Simulation summary

| compound | symmetry | system | lab value | functional | remark | theoretical E_g [eV] |
|---|---|---|---|---|---|---|
| GaSeS | P1̄, no. 2 | - | - | HSE06+D3 | doubtful | 1.75 |
| BaSr₂Cu₄ | Immm, no. 71 | - | - | HSE06 | - | 0.00 |
| D022 niobium trialuminide | I4/mmm, no. 139 | +0.75% shear strain between [100] and [001] | unstrained NbAl3 (phase not stated): band gap = 0 eV (metallic, no gap) | WC | - | 0.00 |
| Ti₅Pt₃Ni₂Ge₅ | C2, no. 5 | at 5 GPa | - | HSE12 | - | 1.20 |
| Sc₅AlGaN₇ | R3m, no. 160 | -1.5% biaxial strain in the (0001) plane | - | r²SCAN | - | 0.54 |
| Ge₂H₇NS | Cc, no. 9 | - | - | evGW0@r²SCAN | - | 5.01 |
| Ca₂MnI₆ | P3̄1m, no. 162 | - | - | HSE06 | - | 4.13 |
| LiLa2TaO6 | P21/c | at 3 GPa | - | revPBE0 | doubtful: the step to a band edge, which was taken from another method's bands, may not hold here | 6.52 |
| La4PdO8 | Cmmm | - | - | r²SCAN | - | 1.68 |
| thoreaulite (Ta₂SnO₆) | - | +1% uniaxial strain along [010] | - | DD-r²SCANH | - | 3.60 |
| GdOH | R3̄m, no. 166 | +3% biaxial strain in the (0001) plane, other dimensions held | - | GGA-PBEsol | - | 1.88 |
| InAl₂C | P6₃/mmc, no. 194 | at 4 GPa | - | OFR2 | - | 0.00 |
| L12 TiPt₃ | Pm3̄m, no. 221 | -0.5% uniaxial strain along [001] | - | HSE06 | - | 0.00 |
| Pd₄Al₃Ga₃ | Pm, no. 6 | Pm order with 61% unlike pairs | - | v2-sregTM | - | 0.00 |
| Cu₈Ga | I4/mmm, no. 139 | - | - | HSE06 | - | 0.00 |
| LaPd₄Al₃ | C2/m, no. 12 | +2% biaxial strain in the (0001) plane, other dimensions held | - | r²SCAN | - | 0.00 |